First-principles data

crystal & system & method & remark & result \\
\hline
reactant complex of the gas-phase reaction Si(CH3)3(N(CH3)2) + cyclo[OSiH2OSiH2] → Si(CH3)3(OSiH2OSiH2N(CH3)2) & singlet; second reactant: a molecular model of a siloxane ring of two Si; surface modeled: silica & PW6B95-D3(BJ)//ωB97X-D3(BJ) & not checked against measurements & H − H(separated reactants) at 298 K -55.9 kJ/mol \\
atomic H adsorbed on Al-terminated Al3Ti(110) & - & rev-vdW-DF2 & - & Bader charge on the adsorbate (net) -0.88 e; adsorbate-induced work function change, one adsorbate per 1.4 nm² -0.03 eV; highest unscaled harmonic adsorbate frequency ω_max 1179 cm-1 \\